reduced-density amorphous InGaZnO$_{4}$ (ρ = 4.75 g cm⁻³), O atom (bonded to 1 Ga and 2 Zn; 2.88 Å from the defect) at interstitial H (charge -1; as a hydroxyl; nearest metals Ga at 2.4 Å, Ga at 2.5 Å, Zn at 2.5 Å, Zn at 3.2 Å and In at 3.4 Å) by r2SCAN (remark: not checked against measurements; a learned potential made the glass; metals trap two of the electrons, and in HSE06 such forms are almost never as stable as charge +1; includes a lasting rearrangement of the glass; without the cell's charged background, about 0.2 eV higher per unit of positive charge; with the core hole its sign may differ) -> initial-state O 1s binding energy relative to the average for oxygen in the defect-free film -0.04 eV, initial-state chemical shift of the O 1s XPS binding energy from the same atom's defect-free value 0.11 eV